r2SCAN+rVV10 run on monoclinic (P21/c) ZrO2 with Zn on 3.12% of the cation sites and compensating vacancies on 1.56% of the O sites, clamped to the polar phase's (001) plane at +2% biaxial strain, in its own lowest orientation, one quasi-random Zr31ZnO63 cell finished: mean Born effective charge of Zn = 2.47 e, mean Born effective charge of Zr = 5.27 e, mean Born effective charge of O = -2.63 e